Calculated properties

| Compound | Space group | System | Functional | Effective mass of electrons [m0] |
|---|---|---|---|---|
| half-Heusler HfPtGe | F-43m, no. 216 | uniaxial strain ∥ [001]: +2.4% | DFT (PBE) | 1.07 |
| w-aluminium nitride | - | -2% biaxial strain parallel to (0001) | DFT (PBEsol) | 0.31 |